DFT results

PBEsol gives the (001) surface of Ta4InTe4Se4 (F-43m) (5.5 Å film) a specific surface energy of 0.40 J m⁻².
PBEsol gives a (100)-oriented RuNiSi2 surface (Pmn21) (t_film = 9.0 Å) a specific surface energy of 2.29 J m⁻².
SevenNet-l3i5 (machine-learned potential) predicts that SnTiO4 (Cmmm) has an atomic volume of 11.7 A^3/atom.
Experiment gives TiO2 (anatase, I41/amd) an electron affinity of 4.1 eV (conduction band minimum relative to vacuum). PBEsol predicts that the (110) surface of anatase TiO2 (I41/amd) (5.3 Å film) has an EA of 4.37 eV.
PBEsol gives a (100) film of MnFeB2 (about 7 Å thick (on the ordered crystal's own axes), with V for the outermost Fe) a net magnetization of 0.76 Bohr magnetons per atom.
Experiment gives bulk SnSe (orthorhombic, Pnma) a smallest direct gap of 1.2 eV (300 K). HSE06 gives a (110)-oriented rock salt SnSe surface (Fm-3m) (t_film = 8.4 Å) a computed minimum vertical band gap of 1.344 eV.
PBEsol gives substitutional Sb on the Ge site (SbGe) (site 1 of 5) in SnGe (Cm) (substitution level 1/15) an electronic density of states near the Fermi level (within about 0.4 eV) of 0.209 states/eV per atom.
PBE predicts that Ta3Nb3P4N2 (C2) has a formation energy of -0.79 eV per atom.
PBEsol gives CuRh (P4/mmm) an isotropically averaged Drude plasma energy of 6.809 eV, an ab-plane unscreened plasma frequency of 7.242 eV, a c-axis unscreened plasma energy of 5.850 eV, a direction-averaged ρλ of 4.422 10⁻¹⁶ Ω m², a ρλ perpendicular to the c-axis of 4.018 10⁻¹⁶ Ω m² and a ρλ along the c-axis of 5.538 10⁻¹⁶ Ω m².
rev-vdW-DF2 gives a neutral vacant Y site (VY) in M'-YTaO4 (P2/c) (pure-element reservoirs, 24-atom supercell) (remark: doubtful: it includes the strain energy of another functional's geometry) an energy of formation of 14.97 eV.
HSE06@PBE gives a (0001) slab of lonsdaleite (C) (10.4 Å thick hydrogen-passivated film) an IP of 3.78 eV.
r2SCAN predicts that a (11-20)-oriented InAlPSb surface (R3m) (t_film = 8.4 Å) has a computed E_gap of 1.14 eV.